- anion-doped polar o-Hf0.5Zr0.5O2 with 9.38% of the anion sites occupied by N and 4.69% of the O sites vacant as charge compensation, stress-free, one quasi-random Hf16Zr16O55N6 cell: r2SCAN+rVV10 (remark: a more distorted form of the stress-free polar phase is lower) mean Born effective charge of Hf 5.20 e, mean Born effective charge of Zr 5.22 e, mean Born effective charge of O -2.67 e, mean Born effective charge of N -3.28 e
- clean TiN(100), inhibitor layer of trimethoxy(phenyl)silane (bound by SiPh(OMe)3 → SiC8H11O2* + CH3O*), 1.78 nm² cell: optB88-vdW//r2SCAN+rVV10 (remark: r2SCAN+rVV10 missed its lab check on layers' densities and losses) reaction energy per added molecule (from 0 to 0.6 per nm²) -2.03 eV
- gas-phase ion-pair formation e⁻ + Ta(NEt)I3 → Ta(NEt)I2⁺ + I⁻ + e⁻: ωB97M-V//ωB97X-D3(BJ) (remark: not checked against measurements) thermochemical threshold energy at 0 K 7.94 eV
- non-crystalline Si3N4 with 4.3 surface NH2 and 4.3 surface NH per square nanometer, reaction [C5H7O2]* + Mo(MeCp)(CO)2(NO) → [C5H7O2]Mo(MeCp)(CO)(NO)* + CO (Mo(MeCp)(CO)2(NO) = dicarbonyl(methylcyclopentadienyl)(nitrosyl)molybdenum) at a full inhibitor layer of acetylacetone (enol) (bound by Hacac + NH2* → C5H7O2* + NH3; 3.4 per nm²), less one molecule per cell,, 1.16 nm² cell: HSE06-D3(BJ)//r2SCAN+rVV10 (remark: not checked against measurements; an unconfirmed saddle; its edge-sharing tetrahedra may be unusually reactive; one patch of a glass that a learned potential made; the slab has a lower form) transition-state energy (relative to the separated reactants) 1.11 eV, activation barrier (from the adsorbed state) 1.95 eV